Simulation summary

orthorhombic CsHBr₂ (Immm) by evGW0 from r²SCAN -> lowest direct quasiparticle bandgap at the evGW₀ level 7.57 eV
tetragonal chromium monoboride (I4₁/amd) by DFT (r2SCAN) (remark: the magnetic order is undecided) -> net magnetic moment μ 0.0 μ_B/atom
Li3AlF6 (Pna21) by at 0 K, r²SCAN -> maximum clamped Pockels coefficient r^S 0.23 pm/V, clamped Pockels figure of merit n³r maximised over direction 0.6 pm/V, maximum clamped n³r/ε (ε along the applied field) 0.09 pm/V
RbTlF2 (Pmmn) by DFT (r2SCAN) -> minimum optical vibrational frequency 22 cm⁻¹, frequency of the softest polar mode 33 cm⁻¹, Reststrahlen band width (Re ε < 0) within 30–330 cm⁻¹ 88 cm⁻¹